{"formula": "In3SI7", "sg": "#156", "xc": "r2SCAN+rVV10", "formation enthalpy [eV per atom]": -0.62}
{"formula": "LaPt2In", "sg": "R-3m", "xc": "DFT-r2SCAN", "mean Bader charge on lanthanum atoms [e]": 1.66, "mean Bader charge on platinum atoms [e]": -1.15, "mean Bader charge on indium atoms [e]": 0.64}
{"formula": "C10H17Br2N3", "sg": "P21", "xc": "r2SCAN+rVV10", "linear pressure coefficient of E_g [meV/GPa]": -49.3, "calculated dE_g/d ln V [eV]": 0.61, "calculated direct band gap deformation potential ∂E_g,dir/∂ln V [eV]": 0.39, "bulk modulus under hydrostatic loading [GPa]": 12.3}
{"formula": "Ba2TaO3N", "sg": "#63", "xc": "DFT-r2SCAN", "shear modulus [GPa]": 59.4, "Young's modulus (Y) [GPa]": 153, "Poisson ratio (ν)": 0.28, "mass density [g/cc]": 7.54, "bulk modulus under hydrostatic loading [GPa]": 117, "universal anisotropy index A^U": 0.59}
{"formula": "CaIrGe", "sg": "#129", "xc": "DFT-r2SCAN", "average interband ε₂ between 800 and 2500 nm": 11}
{"formula": "SrIn2Sn3", "sg": "#15", "xc": "DFT-r2SCAN", "free-carrier plasma frequency [eV]": 4.54, "Fermi velocity v_F (rms) [×10⁵ m/s]": 6.67, "ρ_0λ product [×10⁻¹⁶ Ω m²]": 17.1, "min. plasma freq. [eV]": 3.85, "largest principal value of ω_p [eV]": 4.88, "ρλ product along the best axis [×10⁻¹⁶ Ω m²]": 14.4}
{"formula": "Ti4GaSi7", "sg": "#119", "xc": "DFT-r2SCAN", "free-carrier plasma frequency [eV]": 2.59, "Fermi velocity v_F (rms) [×10⁵ m/s]": 3.72, "ρ_0λ product [×10⁻¹⁶ Ω m²]": 29.2, "min. plasma freq. [eV]": 1.78, "largest principal value of ω_p [eV]": 2.91, "ρλ product along the best axis [×10⁻¹⁶ Ω m²]": 23.5}
{"formula": "(N2H5)(N5)", "sg": "#14", "xc": "r2SCAN+rVV10 shifted to the HSE06 gap", "refractive index for 589 nm light polarised parallel to the b-axis": 1.60, "refractive index at 589 nm in a direction 31° from the a axis": 1.68, "589 nm refractive index for polarization 38° off the c-axis": 1.75}